{"compound": "ordered SrSe₀.₂₅S₀.₅Te₀.₂₅", "space_group": "Pmmm", "method": "DFT-HSE06", "remark": "doubtful: two programs disagree under PBEsol", "calculated bandgap energy [eV]": 2.87}
{"compound": "MgHg3Te4", "space_group": "R3m", "method": "revM06", "calculated bandgap energy [eV]": 1.75}
{"compound": "Sr₂BaPbS₄", "space_group": "P2/m", "method": "DFT-r2SCAN", "calculated bandgap energy [eV]": 2.80}
{"compound": "La2B2O4SeS", "space_group": "Cm", "method": "DFT (LDA)", "calculated bandgap energy [eV]": 2.55}
{"compound": "CaMnRhP₂", "space_group": "I4̄m2", "system": "+1% uniaxial deformation along [100], cell otherwise fixed", "method": "DFT-HSE06", "calculated bandgap energy [eV]": 0.00}
{"compound": "SrCa₅P₃At₃", "space_group": "Cm", "method": "DFT-HSE06", "calculated bandgap energy [eV]": 2.50}
{"compound": "Li₂MgGeTe₄", "space_group": "I4̄", "system": "(001) biaxial strain, ε∥ = +2%, ε⊥ = 0", "method": "GLLB-SC", "calculated bandgap energy [eV]": 2.14}
{"compound": "manganese diboride", "space_group": "Cmmm", "experimental value": "MnB2 (P6/mmm): band gap 0 eV (a metal, no gap)", "method": "vdW-DF-C09", "remark": "not the ground state", "calculated bandgap energy [eV]": 0.00}